{"formula": "rhombohedral Hf2 N2 Zr1", "sg": "R-3m", "xc": "r2SCAN meta-GGA", "magnetic moment per atom [μB per atom]": 0.00}
{"formula": "hexagonal C12 Ca1", "sg": "P6/mmm", "xc": "r2SCAN+rVV10", "bulk modulus [GPa]": 153}